Calculated properties

compound	system	method	total magnetic moment per cell [μB]
Pd2FeO6	Pd_Fe (q = 0) center in a sheet, 36-site supercell	r2SCAN+rVV10	12